We ran r2SCAN+rVV10 on the reaction S-S + H2O → S-OH + H-S of one molecule with one S-S bond in amorphous GeS2 (at one 2.06 Å bond picked for a low transition state, with the attacked S bonded to 1 S and 1 Ge, and the leaving S to 1 S and 1 Ge at an angle of 100° to the bond, with the molecule beside it, before it reacts) (remark: a learned potential made the glass) and found that its Bader charge on S at the site of attack is -0.32 e, its net Bader charge on the departing S is -0.30 e, its Bader charge on the O atom of the molecule is -1.23 e and its QTAIM charge of the transferred H atom is 0.61 e.